Within r2SCAN, an In atom occupying a Ge lattice site in GeN$_2$Ti$_4$ (Cmcm) (1 in 6) is found to have a substitutional energy of 1.75 eV.

A Se atom occupying a Te lattice site (site 3 of 3) in Pt$_3$S$_5$SnTe$_3$ (P1) (1 in 6) was studied in optB88-vdW (remark: doubtful: it includes the strain energy of another functional's geometry), where its substitutional energy equals -0.07 eV.